[DFT-PBEsol] SnGe4Se2Te3 in R3m, No. 160, (11-20) slab, 6.2 Å film (remark: doubtful: the cell's symmetry or starting geometry may have kept it from a lower structure): electron affinity = 4.30 eV
[DFT (LDA)] HBiSe2O6 in Cc, No. 9, ultrathin sheet, 1 layer (remark: doubtful): electron affinity = 2.68 eV
[HSE12] CsRbTe3 in Cmc21, (110) surface, 20.5 Å film: electron affinity = 2.84 eV
[DFT-PBEsol] MgAg2GeSe4 in I-4, No. 82, (100) slab, 5.9 Å film: electron affinity = 3.91 eV
[DFT-r2SCAN] barium metaniobate (BaNb2O6) in Pbam, No. 55, (100) slab, 9.1 Å film: electron affinity = 3.40 eV
[HISS] copper(III) fluoride (CuF3), Br_{F} in a sheet, 1 in 24 (remark: doubtful): electron affinity = 8.50 eV
[DFT-HSE06] BeHgS2 in R3m, No. 160, (11-20) slab, 7.5 Å film: electron affinity = 3.83 eV
[DFT-HSE06] CuSn2As3 in Cc, (010) surface, 12.4 Å film: electron affinity = 4.54 eV